Computed values

BAl2InN3P [Amm2]; PBEsol; formation energy per atom -0.7 eV per atom
Sc4CB [P2/m]; r2SCAN; formation energy per atom -0.3 eV per atom
orthorhombic ZnPb3S2Se2 [#25]; HSE06; formation energy per atom -0.5 eV per atom
PbMg2CdZn2Se6 [Cm]; HSE06; formation energy per atom -0.9 eV per atom
triclinic InPO2S2 [#1]; MS2 (remark: doubtful: it includes the strain energy of another functional's geometry); formation energy per atom -1.2 eV per atom
orthorhombic HfCuGaAl [#47]; HSE06 (remark: doubtful: it includes the strain energy of another functional's geometry); formation energy per atom -0.4 eV per atom
tetragonal CdTl2SiSe4 [#121]; PBEsol; formation energy per atom -0.5 eV per atom
orthorhombic Ag2SnS2Te [#44]; SCAN (remark: doubtful: it includes the strain energy of another functional's geometry); formation energy per atom -0.2 eV per atom
tetragonal NbCu2 [#139]; r2SCAN; formation energy per atom 0.1 eV per atom
orthorhombic SrCaMgAsP [#36]; HSE06; formation energy per atom -1.2 eV per atom
monoclinic Sc4GeO8 [#12]; r2SCAN; formation energy per atom -3.3 eV per atom
hexagonal Nb3Co2Ga3 [#189]; PBEsol; formation energy per atom -0.3 eV per atom